Calculated properties

Task: estimate the LDA result for Sc4ZrAg3 (space group P4/mmm).
Answer: electronic density of states near the Fermi level (within about 0.4 eV) 1.143 states/eV per atom

Task: estimate the SOGGA11 result for Ru3Rh2Co5 (space group P3m1) (remark: doubtful).
Answer: electronic density of states near the Fermi level (within about 0.4 eV) 1.253 states/eV per atom, spin polarisation near the Fermi level -7.30 % and max. atomic spin moment m_s 1.683 Bohr magnetons

Task: estimate the HISS result for Y2Co2Ga (space group P4/mbm) (remark: doubtful: it relaxed to a cell whose proportions differ from the given one's by over 8%).
Answer: V/N 20.6 Å3/atom

Q: What does PBEsol give for Ga1 In1 S2 (space group P2_1/m)?
A: The polycrystalline shear wave velocity is 1.357 km s⁻¹ and the Debye temperature from elastic constants is 151.3 K.